DFT results

SnTi3C [C2/m], Ta on the Ti site (Ta_Ti) (site 2 of 2), 1/18 substitution | GGA-PBEsol | substitutional energy: 0.96 eV
BiAs3S6 [P21/m], Te on the S site (Te_S) (site 1 of 6), 1/24 substitution | rev-vdW-DF2 (remark: doubtful: it includes the strain energy of another functional's geometry) | substitutional energy: 0.48 eV